First-principles data

| Compound | Space group | System | Functional | Remark | Result |
|---|---|---|---|---|---|
| Zr4AlN2 | P63/mmc, No. 194 | (10-11) surface | r2SCAN | - | surface energy γ 1.76 J m⁻² |
| Sr4Ga3Si | Pmm2, No. 25 | - | r2SCAN | - | theoretical density 4.02 g cm⁻³; energy relative to competing phases 24 meV atom⁻¹; cohesive energy 3.05 eV per atom; electronic DOS g(EF) 0.71 per eV per atom |
| ZrOs2 | P63/mmc | - | r2SCAN | - | G-modulus 97 GPa; tensile modulus 262 GPa |
| U2RhGa3 | P63/mmc, No. 194 | - | r2SCAN | - | incompressibility 112 GPa |
| Zr3CoAs2 | Pnma, No. 62 | - | r2SCAN, with faces that a learned potential relaxed and DFT didn't | - | formation energy of a 5 nm nanoparticle from MLIP-relaxed slabs (no DFT relaxation) -0.716 eV per atom |
| Y2Zr2N3 | C2/m, No. 12 | (31-1) surface | r2SCAN | on (31−1), O next to Y and Zr, H to N | r2SCAN energy of H2O fragments coadsorbed on neighboring sites -1.16 eV |
| Ti2Ga3 | P4/m | (110) surface | r2SCAN | - | surface energy γ 1.67 J m⁻² |
| YMoN3 | Pna21, No. 33 | (010) surface | r2SCAN | - | surface energy γ 1.39 J m⁻² |
| CoCrO4 | Cmcm | - | r2SCAN+U | - | calculated bandgap 1.77 eV |
| Zr2Si | I4/mcm | (112) surface | r2SCAN+rVV10 | - | surface energy γ 2.37 J m⁻² |
| La6TaO12 | P-1, No. 2 | - | PBE0 | - | formation enthalpy -3.40 eV per atom |
| barium yttrium oxide | Pnma, No. 62 | - | HSE06 | - | cell volume per atom 15.5 Å^3/atom |
| Sr3Co(CN)3 | P63/m, No. 176 | - | HSE06 | - | calculated smallest direct band-gap energy Eg,dir 2.03 eV; calculated electronic band gap Eg with SOC included 1.68 eV |
| Ca2GdO3 | P-3m1, No. 164 | (10-13) surface | r2SCAN+rVV10 | - | surface energy γ 1.02 J m⁻² |
| CrTi2O6 | P-31m, No. 162 | - | PBEsol | - | theoretical density 4.63 g cm⁻³; energy relative to competing phases 137 meV atom⁻¹; electronic DOS g(EF) 0.20 per eV per atom |
| CrRu3 | P63/mmc, No. 194 | (0001) surface | r2SCAN | - | r²SCAN adsorption energy of H2O -0.66 eV; r²SCAN adsorption energy of NH3 -1.04 eV; ΔEad(H2O) − ΔEad(NH3) from DFT with r²SCAN 0.379 eV |
| TlIn5S6 | P21/m | - | r2SCAN | - | r2SCAN electronic dielectric constant 7.41 |
| TlCu4Te3 | P4/mmm | (001) surface | r2SCAN | - | surface energy γ 0.01 J m⁻² |
| Ba6Ni5O15 | R32, No. 155 | (10-11) surface | r2SCAN | may be polar | surface energy γ 0.90 J m⁻² |
| Ga2S5 | C2/m, No. 12 | - | HSE06 | - | calculated bandgap 2.13 eV |
| Fe2Co13 | C2/m, No. 12 | - | r2SCAN | - | incompressibility 207 GPa |
| SrGa2B2O7 | Cmcm, No. 63 | neutral O monovacancy, O-rich | r2SCAN+rVV10 | - | E_f 4.60 eV |
| Mg3RhSn | Cmcm | (130) surface | PBEsol | - | surface energy γ 0.96 J m⁻² |
| Ba2GeSi3O10 | P21, No. 4 | (001) surface | r2SCAN+rVV10 | from the mean of two faces 1.9 eV apart; a learned potential puts a cut that couldn't be used 0.61 J/m² lower | semilocal electron affinity χ = E_vac − EC 1.83 eV; ionization energy (IE) calculated with a semilocal XC functional 6.75 eV |